{"formula": "Nb at the Rh(111)/TaN(0001) coincidence interface with Ta-terminated WC-type TaN", "case": "lowest-energy site, one solute atom per 1.00 nm², 16:13 surface unit cell match, twist angle 13.9°, TaN strain 1.5% and 1.5%", "xc": "r²SCAN", "remark": "an idealized interface, with no sites tried inside the TaN", "nearest Rh neighbor distance of the Nb solute [Å]": 2.66, "Bader charge on the Nb solute atom [e]": 1.49, "atomic magnetic moment of the Nb solute, Hirshfeld partitioning [μB]": 0.00, "V_Vor(Nb solute) [Å³]": 13.9}